{"formula": "single In interstitial in low-density amorphous SiO2", "case": "charge q = +2, EF − E_VBM = Eg/2, mean of the per-cell minimum-energy sites", "xc": "r2SCAN+rVV10 on r2SCAN geometries", "remark": "not checked against measurements; the glass is a bond-switching model", "solution energy referenced to bulk In [eV]": 3.88, "formation energy with μ_In set to the energy of an isolated In atom [eV]": 1.23}